Simulation summary

## NaBa3Ta2O9 [P-3m1]
r2SCAN results
formation energy from the elements: -3.00 eV/atom

## CrCs3O8 [#121]
BLYP results
remark: doubtful: it includes the strain energy of another functional's geometry
formation energy from the elements: -1.15 eV/atom

## NiGe (nickel germanide) [#139]
SCAN results
remark: doubtful: it includes the strain energy of another functional's geometry
formation energy from the elements: -0.20 eV/atom

## Ni4PdCoPt2Si4 [#38]
LDA results
remark: doubtful: it includes the strain energy of another functional's geometry
formation energy from the elements: -0.67 eV/atom

## ZnTiO3 (zinc metatitanate) [#148]
r2SCAN results
formation energy from the elements: -2.66 eV/atom

## HgAu2SiSe3Te [#8]
PBEsol results
formation energy from the elements: -0.10 eV/atom

## VPt2TeSe5 [#8]
MACE-MPA-0 (machine-learned potential) results
formation energy from the elements: -0.42 eV/atom

## CoCuAl6 [P-6m2]
PBEsol results
formation energy from the elements: -0.16 eV/atom

## Mo4Fe [I4/m]
r²SCAN-L results
remark: doubtful: it includes the strain energy of another functional's geometry
formation energy from the elements: 0.10 eV/atom

## Ga2AlAg3S6 [#159]
HSE06 results
formation energy from the elements: -0.58 eV/atom

## IrCuO4 [Cmmm]
SevenNet-l3i5 (machine-learned potential) results
formation energy from the elements: -0.59 eV/atom

## KMg4Bi3 [P4/mmm]
WC results
formation energy from the elements: -0.37 eV/atom

## HgTlNO3Cl2 [#194]
r2SCAN results
formation energy from the elements: -0.67 eV/atom

## Ba2CoPO6 [Fm-3m]
r2SCAN results
formation energy from the elements: -2.21 eV/atom

## Ge5Se4Te [#139]
PET-OMat-S (machine-learned potential) results
formation energy from the elements: -0.16 eV/atom

## Zn2BeMgSe4 [#39]
r2SCAN results
formation energy from the elements: -1.00 eV/atom

## CuLaO2 [#194]
HSE06 results
formation energy from the elements: -2.49 eV/atom

## Pd2Mo3 [#139]
PBEsol+SOC results
formation energy from the elements: 0.02 eV/atom

## ScNa2PSe2S2 [#10]
PET-MAD-S 1.6 (machine-learned potential) results
formation energy from the elements: -1.17 eV/atom

## Zn2AgMgTe4 [#40]
PET-MAD-S 1.6 (machine-learned potential) results
formation energy from the elements: -0.53 eV/atom

## Pd5Ni5Nb2 [#47]
LDA results
remark: doubtful: it includes the strain energy of another functional's geometry
formation energy from the elements: -0.23 eV/atom

## Pt6CoCr [#99]
MACE-MPA-0 (machine-learned potential) results
formation energy from the elements: -0.15 eV/atom

## In5Au3Cu3Pd [#156]
LDA results
formation energy from the elements: -0.07 eV/atom

## Zn5In7 [#25]
PBEsol results
formation energy from the elements: 0.11 eV/atom